Simulation summary

O_i near the a-HfO2/a-SiO2 interface, 1.3 Å into the amorphous HfO2 from interface 1, bonded to 3 Hf at charge +1, bonded to 1 Hf + 1 Si at charge -2 | r2SCAN (remark: one site in one model; a metastable level in HSE06; includes a wider rearrangement of the stack; the defect moves or rebonds away from this site; not converged with the cell's size; its depth differs with its charge; the same calculation in HSE06 missed its lab check) | thermodynamic charge-state transition energy (0/-1) measured from the valence band top of amorphous HfO2 1.17 eV
V_O near the a-HfO2/a-Al2O3 interface, 3.0 Å into the amorphous HfO2 from interface 1, at a site bonded to 3 Hf | HISS (remark: one site in one model; a metastable level in HSE06; not converged with the cell's size; a lower structure may be missing; the same calculation in HSE06 missed its lab check) | thermodynamic charge-state transition energy (+2/+1) measured from the valence band top of amorphous HfO2 4.81 eV